First-principles data

crystal; space group; system; theory; remark; ionization energy [eV]; experiment
magnesium tin bromide (Mg₂SnBr₆); C2/m; ultrathin sheet, 2 layers; revPBE+D3(BJ); -; 6.25; -
Ge₄SSeTe₂; Pm; ultrathin sheet, 2 layers; DFT (LDA); doubtful; 4.84; -
magnesium monoxide (MgO); Fm3̄m; (110) surface, 11.9 Å film; DFT-PBEsol; -; 4.68; MgO (Fm-3m): ionisation energy = 6.7 eV (MIES)
AlB₃N₃P(010) surface; Cm; 4.2 Å film; vdW-DF-C09; -; 5.36; -
hexagonal zinc monosulfide(101̄0) surface; -; 13.1 Å film; PBE+D3; -; 5.93; ZnS (phase not stated): ionisation energy = 7.5 eV (photothreshold)
GeSi₅(010) surface; Imm2; 17.4 Å film, hydrogen-capped; DFT-PBEsol; -; 4.51; -
InGaZnO4; R3m; (11-20) surface, 4.9 Å film; DFT-HSE06; -; 6.69; -
alpha-cristobalite SiO2; P41212; (001) surface, 8.8 Å film; DFT (LDA); -; 8.37; SiO2 (amorphous): ionisation energy = 9.4 eV
CdZnS2; R3m; (11-20) surface, 9.8 Å film; DFT-PBEsol; -; 6.05; -
calcium monotelluride (CaTe); -; (110) thin film, about 9 Å thick, with Zn for the outermost Ca; DFT-PBEsol; -; 5.60; -
gallium aluminum antimonide (Ga₄AlSb₅); R3m; (112̄0) surface, 8.8 Å film; r2SCAN+D3(BJ); -; 4.82; -
Sb₂SSeTe(010) surface; P2₁/m; 6.1 Å film; DFT-PBE; doubtful: the cell's symmetry or starting geometry may have kept it from a lower structure; 4.80; -
Sb₂SeTe₂; Pm; ultrathin sheet, 1 layer; DFT (LDA); doubtful; 5.04; -
tetragonal tungstia(100) surface; P4/ncc; 13.1 Å film; DFT-HSE06; -; 9.73; -
CuScSe2; I-42d; (110) surface, 8.0 Å film; rev-vdW-DF2; -; 5.94; -
tungsten molybdenum selenide (WMoSe₄); C2/m; ultrathin sheet, 3 layers; PBE+D3(BJ); -; 4.91; -